Computed values

CCSD(T)//ωB97X-D3(BJ) run on H⁻ + LaCl2⁺ ion-pair channel of gas-phase LaHCl2 under electron impact (remark: not checked against measurements) finished: 0 K thermochemical limit for the reaction = 8.12 eV
HSE06-D3(BJ)//r²SCAN+rVV10 run on Si(100)-(2×1) with two H per dimer, one on each dimer atom, reaction Si-H* + MoO2Br2 → Si-(MoO2Br2·H)*, 1.18 nm² of surface per supercell (remark: r2SCAN+rVV10 missed its lab check on barriers) finished: reaction barrier from the adsorbed state = 0.84 eV, transition-state level, with the zero of energy at the separated reactants = 0.12 eV
scalar-relativistic PBE0 run on pair of neutral Nb and Pt atoms in vacuum, lowest-lying state found, measured from the free-atom dissociation limit (remark: not checked against measurements) finished: pair potential V(r) at r = 0.8 Å = 670.5 eV, pair potential V(r) at r = 0.9 Å = 399.0 eV, pair potential V(r) at r = 1 Å = 240.6 eV
scalar-relativistic r²SCAN run on an isolated pair of neutral Tc and Bi atoms, lowest electronic state found, the interaction energy over the bare nuclei's repulsion (remark: not checked against measurements; r2SCAN's free Tc atom has a configuration that isn't the lowest in CCSD(T); lacks spin-orbit coupling, which matters here) finished: Coulomb screening function at an internuclear distance of 1.2 Å = 0.00312, Coulomb screening function at an internuclear distance of 1.3 Å = 0.00226, Coulomb screening function at an internuclear distance of 1.4 Å = 0.00162, Coulomb screening function at an internuclear distance of 1.5 Å = 0.00116, Coulomb screening function at an internuclear distance of 1.6 Å = 0.000799, Coulomb screening function at an internuclear distance of 1.8 Å = 0.000336
r²SCAN+rVV10 run on shorted HfO2-based FeCAP (Pca21 phase, (001) orientation) with WSi2(001) electrodes terminated by silicon, 8 cation planes thick, tetragonal WSi2 strained to fit the film, abrupt single-domain model, polarization counted from cubic fluorite, planes counted from the interface that the polarization points away from (remark: not checked against measurements) finished: layer-projected DOS at the Fermi energy, cation layer 7 = 0.0067 per eV per cation, layer-projected DOS at the Fermi energy, cation layer 8 = 0.086 per eV per cation
ωB97M-V//ωB97X-D3(BJ) run on gaseous Re(OH)3, name: trihydroxorhenium (remark: a ground state's spin is unsure) finished: E(cation//cation) − E(cation//neutral) = -0.22 eV
r²SCAN + transition-state theory run on O-site vacancy in amorphous quaternary In–Ga–Zn–O, In:Ga:Zn = 2:1:2, 161-atom model no. 4 (remark: a learned potential made the glass; not checked against measurements; corrected for the glass's own relaxation) finished: log D (base 10, D in cm²/s) for the +2 charge state at 100 °C = -20.3, log D (base 10, D in cm²/s) for the +2 charge state at 200 °C = -16.3, log D (base 10, D in cm²/s) for the +2 charge state at 300 °C = -13.7, log D (base 10, D in cm²/s) for the +2 charge state at 400 °C = -11.9
PBE0-D3(BJ)//ωB97X-D3(BJ) run on BBr3 + Si2H6 → BBr2SiH3 + SiH3Br (silylation, gas phase) (remark: not checked against measurements) finished: 298 K reaction enthalpy = -4.2 kJ mol⁻¹
PBE0-D3(BJ)//ωB97X-D3(BJ) run on the gas-phase dissociative electron attachment e⁻ + HfClBr2 → HfClBr⁻ + Br (remark: not checked against measurements) finished: 0 K thermochemical limit for the reaction = 3.25 eV
HSE06 on r²SCAN geometries run on amorphous In-Ga-Zn-O (In:Ga:Zn = 3:1:2), Zn atom (bonded to 5 O at 1.96 to 2.32 Å), quenched sample no. 7, free of defects (remark: such values missed their lab check; a learned potential made the glass) finished: ⁶⁷Zn NQCC (C_Q) = -17.1 MHz
PBE0-D3(BJ)//ωB97X-D3(BJ) run on vapor-phase SiF2(SH) splitting into neutral SiF2 and SH fragments (remark: not checked against measurements) finished: BDE at 0 K = 1.96 eV
ωB97X-D3(BJ) run on gaseous SiMe2(NHtBu)⁻, singlet, anion of: (tert-butylamido)dimethylsilicon finished: zero-point vibrational energy = 5.730 eV
r²SCAN run on rutile SnO2 (P42/mnm), N on O's site next to Zn on Sn's site, charge +3, atom: Zn with 4 O at 1.85 to 2.13 Å, part of the defect finished: ground-state Bader charge of Zn = 1.31 e
DD-PBE0 run on O interstitial in amorphous In-Zn-O (In:Zn = 1:1), at a site where it rests at charge 0 as a peroxide ion, with O bonded to Zn at 2.16 Å, In at 2.18 Å, In at 2.30 Å, and O bonded to Zn at 2.16 Å, In at 2.16 Å, In at 2.39 Å, Fermi level at the conduction band minimum, against ½O2 (remark: a learned potential made the glass; not checked against measurements, and a related check on crystals missed; a single hole may be bound too weakly; one site in one model; a lower form of another sort isn't counted) finished: formation energy in charge state -1 = 0.52 eV
r²SCAN run on tungsten impurity at the CSL Σ9 (114)[1-10] symmetric tilt boundary in fcc rhodium, energetically preferred site, 1.23 nm² of boundary area per solute atom finished: smallest W-Rh spacing around the W solute = 2.56 angstrom, Bader charge on the W solute atom = 1.18 e, volume of the Voronoi polyhedron around the W solute = 13.8 Å³
PBEsol ΔSCF on r²SCAN+rVV10 geometries run on am-SiO2 with a surface OH concentration of 4.1 per nm², C atom (in a molecule with no bond to the surface; bonded to 3 H and C) of intact adsorbed SiMe3(OEt), adsorbed at an areal density of 0.69/nm² (remark: not checked against measurements; one small patch, and a learned potential made the glass; the surface is metastable, as it has a lower form) finished: core-level C 1s binding-energy shift (relative to C bonded to 3 H and C in gaseous SiMe3(OEt)) = -0.27 eV